Calculated properties

MoRu2Al [Fm-3m], W substituting for Mo, 1 in 8 by PET-OMat-S (machine-learned potential) → substitutional energy -0.07 eV
Mo2S2SeTe [P3m1], Al substituting for Mo (site 4 of 4), 1 in 12 by vdW-DF (remark: doubtful: it includes the strain energy of another functional's geometry) → substitutional energy 1.83 eV
Ga4AlP5 [Cm], As substituting for P (site 4 of 5), 1 in 15 by DFT-LDA → substitutional energy 0.32 eV
ScBi2SbTe6, Cd substituting for Bi (site 2 of 2) in a sheet, 1 in 4 by PET-MAD-S 1.6 (machine-learned potential) → substitutional energy -0.18 eV
rhombohedral ordered LiTa₀.₅Nb₀.₅O₃ [R3, rhombohedral], rhenium at the tantalum position (Re_Ta), 1 out of 4 by DFT (PBEsol) (remark: doubtful) → substitutional energy 5.79 eV
tausonite (SrTiO₃), barium at the strontium position (Ba_Sr), 1 out of 8 by PET-MAD-S 1.6 (machine-learned potential) → substitutional energy 0.29 eV
wurtzite SiC, phosphorus at the silicon position (P_Si), doped at 1 in 18, biaxially strained by -0.75% in the (0001) plane by optB88-vdW (remark: doubtful: it includes the strain energy of another functional's geometry) → substitutional energy 2.61 eV
trigonal SrMn₂As₂ [P3̄m1, trigonal], phosphorus at the arsenic position (P_As), 1 out of 12 by DFT (PBEsol) (remark: not the ground state) → substitutional energy -0.53 eV
pyrite-type IrO₂, niobium at the iridium position (Nb_Ir), 1 out of 8 by DFT (PBEsol) → substitutional energy -5.69 eV
matlockite-type PbFBr, sulfur at the bromine position (S_Br), 1 out of 8 by PET-OMat-S+D3(BJ) (machine-learned potential) → substitutional energy 2.18 eV
W4SSe7 [P3m1], V substituting for W (site 1 of 4), 1 in 12 by MACE-MPA-0+D3(BJ) (machine-learned potential) → substitutional energy -0.27 eV
hexagonal WSiC₂ [P6₃mc, hexagonal], niobium at the tungsten position (Nb_W), 1 out of 8 by SevenNet-0 (machine-learned potential) → substitutional energy -1.15 eV
In2Ga5P5As2 [Cm], S substituting for As (site 2 of 2), 1 in 6 by PET-OMAD-S+D3(BJ) (machine-learned potential) → substitutional energy -0.65 eV
rhombohedral ordered CdSe₀.₅Te₀.₅ [R3m, rhombohedral], antimony at the tellurium position (Sb_Te), 1 out of 7 by PET-OMAD-S+D3(BJ) (machine-learned potential) → substitutional energy 1.47 eV
BiSbS3, Pb substituting for Bi in a sheet, 1 in 4 by DFT (PBEsol) → substitutional energy 0.45 eV
trigonal ordered W₀.₅Mo₀.₅Se₀.₅Te₁.₅ [P3m1, trigonal], chlorine at the selenium position (Cl_Se), 1 out of 4 by PET-OMAD-S (machine-learned potential) (remark: doubtful: it includes the strain energy of another functional's geometry) → substitutional energy 0.49 eV
tetragonal RuCuAl₃ [I4mm, tetragonal], germanium at the aluminum position (Ge_Al) (next to 2 Al, 4 Cu and 4 Ru), 1 out of 15 by optB88-vdW (remark: doubtful: it includes the strain energy of another functional's geometry) → substitutional energy 1.37 eV
rhombohedral ordered Ge₀.₁₂₅Si₀.₈₇₅ [R3m, rhombohedral], nitrogen at the germanium position (N_Ge), 1 out of 4 by DFT (PBEsol) → substitutional energy 1.08 eV
monoclinic ordered In₀.₅Al₀.₅N [Cm, monoclinic], oxygen at the nitrogen position (O_N) (site 4 of 6), 1 out of 18 by PBE+rVV10L (remark: doubtful: it includes the strain energy of another functional's geometry) → substitutional energy -1.82 eV
tetragonal TiRuGe [P4/nmm, tetragonal], zinc at the germanium position (Zn_Ge), 1 out of 8 by DFT (PBEsol) → substitutional energy 1.50 eV
trigonal PtMoSe₃Te [P3m1, trigonal], iodine at the tellurium position (I_Te), 1 out of 4 by rev-vdW-DF2 → substitutional energy 0.35 eV
trigonal SnGe₂ [P3m1, trigonal], indium at the germanium position (In_Ge) (next to 4 Ge), 1 out of 16 by DFT (PBE) (remark: doubtful: it includes the strain energy of another functional's geometry) → substitutional energy 0.17 eV
hexagonal H₂CdO₂, indium at the cadmium position (In_Cd), biaxially strained by +1% in the ordered crystal's own (0001) plane, 1 out of 6 by DFT-LDA → substitutional energy -0.30 eV
CdZnO2 [P-4m2], Al substituting for Zn, 1 in 8 by r2SCAN meta-GGA (remark: doubtful) → substitutional energy -3.90 eV